{"formula": "CaSn4Se5", "sg": "Immm", "xc": "r²SCAN+rVV10", "distance to the next valence band [eV]": 0.68}
{"formula": "PdU2S4", "sg": "Fdd2", "xc": "HSE06", "calculated least direct gap [eV]": 1.11}
{"formula": "MgZn4Al2", "sg": "I4/mmm", "xc": "r2SCAN", "reflectance (450 nm) [%]": 84, "reflectance (550 nm) [%]": 84, "reflectance (633 nm) [%]": 83, "reflectance (650 nm) [%]": 82}
{"formula": "Ba3La2UP6", "sg": "C2/m", "xc": "r²SCAN+rVV10", "distance to the next valence band [eV]": 0.08}
{"formula": "blue gold (AuIn2)", "xc": "r2SCAN", "absorption of a small sphere in water (400 to 700 nm) [μm²/μm³]": 8.3, "absorption of a small sphere in water (700 to 1350 nm) [μm²/μm³]": 4.5}
{"formula": "Ca4In2O", "sg": "I41/amd", "xc": "r2SCAN", "formation energy [eV per atom]": -1.3}
{"formula": "C6H10N18O2", "sg": "P-1", "xc": "r²SCAN+rVV10 shifted to the HSE06 gap", "refractive index at 589 nm (at 42° from c)": 1.54, "refractive index at 589 nm (at 30° from a)": 1.86, "refractive index at 589 nm (at 32° from b)": 2.05}
{"formula": "NdCuGe2", "sg": "Cmcm", "xc": "r2SCAN", "shear modulus [GPa]": 46.5, "Young's modulus [GPa]": 120, "Poisson ratio": 0.29, "density [g/cm³]": 7.61, "hydrostatic bulk modulus [GPa]": 92.7, "universal anisotropy index": 0.27}